Computed values

With DFT-r2SCAN, we obtain for the (10-2) facet of monoclinic W3NbTa6 (space group P21/m) a work function φ of 4.78 eV.

Calculations on the (001) surface of PdSnSe2 (space group C2/m) with r2SCAN+rVV10 yield a work function φ of 4.27 eV.